DFT results

At the DFT-PBE level, Au_Ag in Ag [Fm-3m, cubic] (site fraction 1/27) shows an a of 4.145 Å, a mean distance between the dopant and its 12 nearest neighbours of 2.933 Å and a ΔV_atom/V_atom of -0.034 %.
At the DFT (LDA) level, a (100) slab of stishovite (SiO₂) [P4₂/mnm, tetragonal] (12.6 Å thick layer) (remark: doubtful: it includes the strain energy of another functional's geometry) shows a surface formation energy of 1.8 J/m². Experiment gives SiO2 (amorphous) a mean surface energy of 0.259 J/m² (296 K, heat of solution).